{"formula": "InBiSbTe", "sg": "P-1, triclinic", "xc": "BLYP", "remark": "doubtful: it includes the strain energy of another functional's geometry", "enthalpy of mixing ΔH_mix from the P-1 end members InSb2Te and InBi2Te [meV/atom]": -4.505}
{"formula": "TaCo5", "sg": "Cmmm", "xc": "PBEsol", "longitudinal sound speed in the polycrystalline material [km s⁻¹]": 5.872, "transverse elastic wave velocity in the polycrystal [km s⁻¹]": 3.159, "θD^el [K]": 468.4}
{"formula": "Mg2TeS", "sg": "P-4m2", "xc": "vdW-DF3-opt2", "volume [Å3/atom]": 27.8}
{"formula": "Fr2AgAu5S4", "sg": "P-1, triclinic", "xc": "BEEF-vdW", "remark": "doubtful: the cell and its end members may not have kept one structure", "enthalpy of mixing ΔH_mix from the P-3m1 end members FrAg3S2 and FrAu3S2 [meV/atom]": -3.703}
{"formula": "TiZnIn2", "sg": "P4/mmm, tetragonal", "xc": "rMS-RPBEl", "ΔHf [eV/atom]": -0.16}
{"formula": "1T-PtSe2", "sg": "P-3m1", "xc": "OFR2", "DOS near EF (about ±0.4 eV) [states/eV per atom]": 0.218}
{"formula": "CrIr3", "sg": "Pm-3m, cubic", "xc": "PBEsol", "magnetization M [Bohr magnetons per atom]": 0.28}
{"formula": "Ca3NiAl3Si2", "sg": "P-62m, hexagonal", "xc": "MACE-MPA-0 (machine-learned potential)", "ΔHf [eV/atom]": -0.46}